First-principles data

Within r2SCAN+D3(BJ), Sc5Bi3O4S8 (space group Imm2) is found to have an average nearest-neighbor distance around Sc (CN = 4) of 2.391 angstrom. Within DFT-PBEsol, ZnScAlSnN4 (space group Pm) is found to have an average nearest-neighbor distance around Sc (CN = 4) of 2.091 angstrom and an average nearest-neighbor distance around Al (CN = 4) of 1.928 angstrom.